Simulation summary

rev-vdW-DF2 predicts that a (110) film of PbS (about 8 Å thick, with Zn for the outermost Pb) has a calculated smallest direct gap of 0.812 eV.